Simulation summary

the reaction NH3* → NH2* + H* on Mo(321) precovered with 2.7 CH2CHCH2 per nm² (1.11 nm² cell) was studied in rev-vdW-DF2 (remark: this method missed its lab check on clean surfaces' barriers; any barrier to entering the layer is left out), where its transition-state level on the energy profile, with the gas-phase reactant as zero equals -0.25 eV. A pair made of F replacing O and N replacing O in monoclinic O2Zr (charge +1, spin 1/2, on the O site with 3 Zr at a mean 2.09 Å and the O site with 3 Zr at a mean 2.09 Å, about C1 symmetry, nucleus: Zr with 5 O at 2.05 to 2.22 Å, 1 N at 2.13 Å and 1 F at 2.35 Å, 2.13 Å from the atom with the most spin) was studied in HSE06 (remark: this charge is never the stable one; the isotropic part is numerically unsure by about 3 MHz; the isotropic part lacks core polarization), where its isotropic hyperfine parameter a for zirconium-91 equals 14.7 MHz. Within PBEsol on HSE06 geometries, vanadium replacing Hf in monoclinic HfO2 [#14] (charge 0, spin 1/2, about C1 symmetry, nucleus: O with 1 V at 1.84 Å and 2 Hf at 2.14 to 2.18 Å, 1.84 Å from the atom with the most spin) is found to have a ¹⁷O isotropic hyperfine coupling constant of 5.87 MHz, an axial component of the ¹⁷O hyperfine tensor, (A∥ − A_iso)/2 of -5.69 MHz, a ¹⁷O NQCC of -2.13 MHz and an integrated spin magnetization in the atom's Voronoi volume of -0.002 electrons. The etch step (*Ge)GeF3 + H2O(g) → *GeH + GeF3(OH)(g) (H2O breaking the last Ge-Ge back bond; once the site has reacted with 2 F2) on slab of Ge(110) whose top-layer atoms are each capped with one F (cell area 1.36 nm²) was studied in HSE06-D3(BJ)//r2SCAN+rVV10 (remark: its k-points omit Γ, so the gap may be too wide), where its calculated HOMO–LUMO gap of the thin slab before the step, including surface states equals 2.37 eV, its vacuum-referenced highest occupied eigenvalue of the slab prior to the step equals -7.98 eV and its E_LUMO − E_vac of the slab before reaction equals -5.62 eV. One impact of a neutral 25 eV Ar atom on p(2×2) buckled-dimer model of the bare Si0.5Ge0.5(100) surface (normal incidence, impact line 0.80 Å from a top Ge atom and 1.81 Å from another Ge atom 1.5 Å below the top, slab at 0 K) was studied in PBEsol on r2SCAN geometries (remark: not checked against measurements; one trajectory, not a mean), where its net energy change of the relaxed slab plus any departed species at rest, relative to the pristine slab and the free projectile equals 1.51 eV. A pair made of Mn replacing Ga and H at an interstitial site in GaN (charge 0, spin 5/2, about C3v symmetry, nucleus: Mn with 1 H at 1.90 Å and 4 N at 2.00 to 2.46 Å, part of the defect and with the most spin) was studied in PBEsol on HSE06 geometries (remark: transition-metal guests' couplings missed their lab check; the orbital term is left out, and may be large), where its isotropic hyperfine constant a of ⁵⁵Mn equals 12.1 MHz and its axial hyperfine constant b(⁵⁵Mn) (A∥ = A_iso + 2b) equals -3.81 MHz. Within TASK, a near-interface C_Si defect in SiO2/4H-SiC(11-20) (4-coordinated site (all O) in amorphous SiO2, 2.1 Å away from interface 2) (remark: one site in one model; includes a wider rearrangement of the stack; its rebonding leaves an atom further out short of a bond; involves a charge that breaks a bond of the interface's own; not converged with the cell's size; its depth differs with its charge; the same calculation in HSE06 missed its lab check) is found to have an E(-1/-2) − EV in terms of the 4H-SiC valence band edge of 1.71 eV. Within rev-vdW-DF2, the reaction Zr(cyclo[CCHCHCHCH])CpCl2* → ZrCpCl2* + cyclo[CCHCHCHCH]* on Si-terminated ZrSi2(021) (axes c < a < b) (remark: this method puts whole depositions too far uphill) is found to have a reaction energy for separately adsorbed reactants and products of -0.56 eV. Within r2SCAN on HSE06 geometries, a pair made of Cl replacing C and P replacing C in 4H-CSi (4H polytype, charge -1, spin 1/2, on the hexagonal site of C and the quasi-cubic site of C, about C1 symmetry, nucleus: Si with 4 C at 1.88 to 1.89 Å, 2.68 Å from the atom with the most spin) (remark: probably depends on the cell's size; rough, as it's sensitive to the k-mesh; the isotropic part lacks core polarization) is found to have an isotropic hyperfine constant a(²⁹Si) of -35.3 MHz and a ²⁹Si dipolar hyperfine coupling T (A∥ = a_iso + 2T) of -1.70 MHz. Ba replacing Si in O4SiZr [#141] was studied in HSE06, where its nearest-neighbour Ba–O distance, charge state -2 equals 2.27 Å and its Δr(Ba) from the lattice site, q = -2 equals 0.96 Å. Within optB88-vdW//rev-vdW-DF2, the reaction Ru(CH2CHCHCH2)(PhEt)* → Ru(cyclo[C(CHCH3)CHCHCHCHCH])(CH2CHCHCH2)* + H* on Ru(0001) precovered with 1.3 PhEt per nm² (1.59 nm² cell, PhEt: ethylbenzene) (remark: the same calculation in rev-vdW-DF2 missed its lab check on clean surfaces' barriers; an adsorbate's ring lies on the surface, and has nearly left its metal) is found to have a barrier height from the adsorbed reactant to the transition state of 0.47 eV. subsurface H interstitial in Nb(110) (most stable subsurface site at depths of 2.15 to 4.3 Å, 1.6 H per nm²) was studied in rev-vdW-DF2, where its dissociative absorption energy of gaseous H2 per H atom (negative for exothermic uptake) equals -0.42 eV. the gas-phase protolysis Al(C2H5)2Cl + HCl → Al(C2H5)Cl2 + C2H6 was studied in r2SCAN-D4//ωB97X-D3(BJ) (remark: the same calculation in ωB97M-V missed its lab check on activation energies), where its ΔH‡(298 K) relative to separated reactants on the singlet surface equals -18.4 kJ/mol. an extra Au atom in amorphous Ru80P20 (relaxed from the largest voids, mean over sites) was studied in r²SCAN (remark: not checked against measurements; a learned potential made the glass), where its heat of solution relative to bulk Au equals 1.83 eV. A pair made of Zr replacing La and H at an interstitial site in hexagonal La2O3 (charge-state-specific ground-state geometry) was studied in DD-r2SCAN (remark: not checked against measurements), where its relaxation volume ΔV_rel of the +2 charge state, Fermi energy at the valence band edge equals 2.4 Å3, its charge-state +2 relaxation volume, Fermi level pinned to the conduction band edge equals 3.4 Å3, its strain derivative of the defect formation energy, dE_f/dε, for biaxial tension in the (001) plane, q = +2, EF at the VBM equals 97 meV/%, its minimum ∂E_form/∂ε over orientations, uniaxial tension along [100] with lateral relaxation, charge state +2, Fermi level at Ev equals -17 meV/% and its maximum strain derivative of the defect formation energy over orientations, uniaxial tension along [100], charge state +2, Fermi level at the VBM equals 37 meV/%. Within harmonic transition-state theory on optB88-vdW//rev-vdW-DF2, dissociation of adsorbed CH3CH2CH into CH3CH2C* and H* on Al-terminated ZrAl3(110) (D0₂₃ structure) (remark: the same calculation in rev-vdW-DF2 missed its lab check on barriers) is found to have a lg(k_fwd/s⁻¹) at 200 °C of 2.2, a lg(k_fwd/s⁻¹) at 300 °C of 4.1, a lg(k_fwd/s⁻¹) at 400 °C of 5.5 and a log10 of the site-normalized backward rate constant in s⁻¹ at unit coverages, 300 °C of 7.5. The reaction B(C2H5)2* → BH(C2H5)* + C2H4(g) (β-hydride elimination; the group's β H atom goes to the B atom that bore the alkyl) at the two atoms of one dimer (Si-B(C2H5)2 and Si-H) on otherwise H-terminated Si(001)-(2×1) (cell area 2.36 nm²) was studied in r2SCAN+rVV10 (remark: its k-points omit Γ, so the gap may be too wide), where its calculated HOMO–LUMO gap of the thin slab before reaction (including surface states) equals 1.97 eV and its calculated thin-slab band gap including surface states after the reaction and removal of any gaseous product equals 1.98 eV. Within LAK on r2SCAN geometries, an O atom (bonded to 2 Ga and 1 Zn; 3.67 Å from the defect) at an O vacancy (charge +2; the missing O was bonded to 4 Ga; nearest metals Ga at 2.0 Å, Ga at 2.1 Å, Ga at 2.3 Å, Ga at 2.4 Å and Ga at 3.6 Å) in non-crystalline Ga-Zn oxide of metal composition Ga:Zn = 5:1 (remark: such values missed their lab check; a learned potential made the glass) is found to have a C_Q(¹⁷O) of 5.28 MHz. oxygen vacancy near the a-Al2O3/a-SiO2 interface (0.9 Å into the amorphous SiO2 from interface 1, total charge 0, reaction: Si-Si + a free H atom → Si• + H-Si, or a bridge of H) was studied in r2SCAN+rVV10 + transition-state theory with a kT/h prefactor (remark: one path at one site in one model; not checked against measurements), where its log10 of the ZPE-corrected reverse rate constant in s⁻¹ at 125 °C equals 10.5 and its log10 of the ZPE-corrected reverse rate constant in s⁻¹ at 400 °C equals 11.7. An O vacancy (charge +2; 0.6 Å into the amorphous InGaZn4O7 from the interface; nearest its centre are O at 2.0 Å, O at 2.3 Å and Hf at 2.4 Å) in a stack of amorphous HfO2 film on amorphous InGaZn4O7 was studied in PBEsol on HSE06 geometries (remark: atoms' shifts narrowly missed their lab check; one small model of the interface; includes a wider rearrangement of the stack), where its initial-state contribution to the defect-induced Ga 2p binding-energy shift of an atom 2.9 Å from the defect's center equals 0.16 eV, its initial-state contribution to the defect-induced O 1s binding-energy shift of an atom 2.9 Å from the defect's center equals 0.40 eV, its initial-state contribution to the defect-induced O 1s binding-energy shift of an atom 3.0 Å from the defect's center equals 0.46 eV, its defect-induced O 1s core-level binding energy shift (initial-state approximation, single atom at 3.1 Å from the defect centre, lower-valued of 2 groups there) equals 0.01 eV, its defect-induced O 1s BE shift without final-state effects (one atom 3.1 Å from the defect center, higher signed value of the 2 site types there) equals 0.53 eV and its initial-state contribution to the defect-induced Zn 2p binding-energy shift of an atom 3.2 Å from the defect's center equals 0.34 eV. The ligand transfer F* + Sn(acac)2 → acac* + SnF(acac), which hands acac to a top Hf atom (originally bonded to 6 F) on HfF4(100) (1.52 nm² cell) was studied in HSE06-D3(BJ)//r2SCAN+rVV10 (remark: r2SCAN+rVV10 missed its lab check on barriers; a lower path may exist; a more strongly bound state lies off this path; no saddle was found), where its maximum energy climb along the path through desorption, from any state to a later one equals 0.54 eV. N2 on fluorinated rutile TiO2(110) (5.2 terminal F and 5.2 bridging F per nm²) (molecular adsorbate, areal density 0.87 nm⁻²) was studied in r2SCAN+rVV10 (remark: the surface is metastable, as it has a lower form), where its E_def,surf equals 0.00 eV, its adsorbate distortion energy equals 0.00 eV, its interaction term of the adsorption energy, with adsorbate and surface in their deformed geometries equals -0.12 eV, its E_ads,nl (nonlocal dispersion part of the adsorption energy) equals -0.08 eV, its adsorption ΔZPE equals 0.01 eV and its highest harmonic ν̃ of the adsorbate equals 2430 cm⁻¹. A pair made of Ca replacing Al and Li replacing Al in AlN (charge -2, spin 1/2, about Cs symmetry, nucleus: Al with 4 N at 1.83 to 1.90 Å, 1.83 Å from the atom with the most spin, mean of 2 alike) was studied in PBEsol on HSE06 geometries (remark: the isotropic part lacks core polarization), where its isotropic hyperfine parameter a for ²⁷Al equals -22.9 MHz and its ²⁷Al anisotropic hyperfine constant b (A∥ = a + 2b) equals 0.74 MHz. HCOOH on the fluorinated (111) surface of bixbyite In2O3 carrying 3.4 bridging F atoms per nm² (molecular adsorbate, areal density 0.56 nm⁻²) was studied in r2SCAN+rVV10 (remark: not checked against measurements; at best metastable, as a reacted form is lower in r2SCAN+rVV10; a bond of the surface opens), where its adsorption energy (negative if bound) equals -1.36 eV. Within ωB97M-V/SMD//B3LYP-D4, the aqueous cleavage of the Si-N bond of Si(NHSiH3)F2-NHSiH3 (a cluster model of silicon nitride) by H2F3⁻ (3 further explicit waters, etchant at 1 mol/L, associative path) (remark: this method missed its lab check; no saddle was found, so a constrained structure stands in for it) is found to have a Gibbs free energy at 25 °C of the fifth transition structure (breaking Si–N bond) referenced to the infinitely separated reactants of -33.3 kJ/mol. CoCl adsorbed on Co/Si-terminated CoSi(100) precovered with 15.4 H per nm² (1.17 nm² cell) was studied in rev-vdW-DF2 (remark: the program warned about an electronic state), where its d_min(Co–Si), adsorbate Co to surface Si equals 2.21 Å, its minimum Co-Co bond length between adsorbate and surface equals 2.59 Å and its d(Co–Cl) in the adsorbate equals 2.15 Å. Within HISS, substitutional F on the O site in amorphous In-Ga-O (In:Ga = 1:5) (site: O, original bonds: O–Ga 1.84 Å, O–Ga 1.87 Å, O–In 2.09 Å) (remark: a learned potential made the glass; not checked against measurements; one site in one model; includes a lasting rearrangement of the glass) is found to have an energy of reaction of ½F2 with the oxygen vacancy of charge 0 to give a filled site of charge +1 (Fermi level at the bottom of the conduction band, negative if energetically favourable) of -4.75 eV. Zr diffusion via vacancies in Hf [#194] (replacing hafnium, with a hafnium-site vacancy as its partner) was studied in RPBE on r2SCAN geometries (remark: not checked against measurements), where its migration energy for three-dimensional diffusion equals 0.99 eV, its highest saddle-point energy for solute jumps, relative to the most stable solute–vacancy pair equals 0.77 eV and its solute–vacancy binding energy (positive = attractive) equals 0.04 eV. Within HSE06 on r2SCAN geometries, an In atom (neighbours O at 2.09, 2.10, 2.12 and 2.14 Å; nearest metal Ga at 3.00 Å; 2.56 Å from the defect) at an O vacancy with one H 3.9 Å away (charge 0; as H on metal; the missing O was bonded to 1 In and 2 Ga; the metals nearest to the vacant site are Ga at 1.4 Å, In at 2.2 Å, In at 2.5 Å, In at 2.6 Å and In at 3.6 Å) in non-crystalline In-Ga oxide of metal composition In:Ga = 3:1 (remark: a learned potential made the glass; this form is never the stable one in HSE06) is found to have a s-projected atomic spin population (PAW sphere) of 0.010 electrons, a p-electron spin moment of the atom within its PAW sphere of 0.013 electrons and a d contribution to the atomic spin moment inside the PAW sphere of 0.007 electrons. Within HSE06-D3(BJ)//r2SCAN+rVV10, the reaction Sn* + 4 F* + 2 NMe3(g) → Sn vacancy + SnF4(NMe3)2(g) at a top Sn atom (originally bonded to 6 F) on (001) facet of SnF4 (1.65 nm² supercell) (remark: not checked against measurements) is found to have an overall reaction energy, normalized per atom removed of 1.37 eV. Within LAK on r2SCAN geometries, a Zn atom (bonded to 4 O; 3.24 Å from the defect) at an O vacancy (charge 0; the missing O was bonded to 1 In and 2 Zn; nearest metals In at 1.3 Å, Zn at 1.7 Å, Zn at 2.7 Å, Zn at 2.8 Å and Zn at 3.2 Å) in non-crystalline In–Ga–Zn oxide with [In]:[Ga]:[Zn] = 5:1:6 (remark: such values missed their lab check; a learned potential made the glass; includes a lasting rearrangement of the glass; the sign means little, as η is near 1) is found to have a zinc-67 quadrupolar coupling C_Q of 38.4 MHz. the reaction Co(iPr-amd)2(g) → Co(s) + 15/2 C(s) + 2 N2(g) + 17/2 CH4(g) (iPr-amd: N,N'-diisopropylacetamidinate) was studied in rev-vdW-DF2 (remark: this method missed its lab check, putting depositions too far uphill), where its reaction energy (electronic) equals -4.50 eV, its reaction free energy ΔG(T = 200 °C, pi = 1 bar for each gas) equals -11.55 eV, its reaction free energy ΔG(T = 300 °C, pi = 1 bar for each gas) equals -12.83 eV and its reaction free energy ΔG(T = 400 °C, pi = 1 bar for each gas) equals -14.09 eV.